orthorhombic SrRhNi [Imma]
functional: r2SCAN
near-Fermi-level density of states (DOS, window half-width ≈ 0.2 eV): 0.753 states/eV per atom

monoclinic HgCd$_{3}$SSe$_{3}$ [Cm]
functional: mBJ
computed electronic band gap: 1.40 eV